PBEsol on r2SCAN geometries predicts that O on N's site (4.3 Å into the electrode from the electrode's outer plane; nearest its centre are O at 0.0 Å, Ti at 2.2 Å and Ti at 2.2 Å) in a stack of amorphous Al2O3 between TiN(001) electrodes with 5.2 more O per nm² (remark: atoms' shifts narrowly missed their lab check; one small model of the interface; the stack has a lower, rebuilt form) has a defect-induced initial-state Ti 2p binding-energy shift averaged over 4 atoms 2.2 Å from the defect center (lower-valued of 2 site types at that distance) of 0.01 eV, a mean initial-state Ti 2p core-level shift (CLS) in binding energy due to the defect for 2 atoms at 2.2 Å from its centre (higher in value of 2 inequivalent sets there) of 0.14 eV and a mean initial-state N 1s core-level shift (CLS) in binding energy due to the defect for 10 atoms at 3.0 Å from its centre of 0.06 eV.